DFT results

compound	symmetry	method	remark	result
ZrIr2In	No. 225	DFT-PBEsol	-	electronic density of states near the Fermi level (within about 0.2 eV) 0.968 states/eV per atom; average vF 3.046 10⁵ m/s
Ca2PdZn3	No. 166	DFT-HSE06	-	electronic density of states near the Fermi level (within about 0.2 eV) 0.483 states/eV per atom
In4AlN2Sb3	R3m	r2SCAN+SOC	-	electronic density of states near the Fermi level (within about 0.2 eV) 0.193 states/eV per atom
BP	No. 194	GFN1-xTB (tight binding)	doubtful: it relaxed to a cell whose proportions differ from the given one's by over 8%	electronic density of states near the Fermi level (within about 0.2 eV) 0.452 states/eV per atom; average vF 8.218 10⁵ m/s; energy difference ΔE with respect to the zincblende phase 1081 meV atom⁻¹